Computed values

* orthorhombic BiAl2W2Sb (No. 38): PET-OMat-S (machine-learned potential) ΔH$_{mix}$ relative to WAlBi (I4mm) and WAlSb (I4mm) 13.52 meV atom⁻¹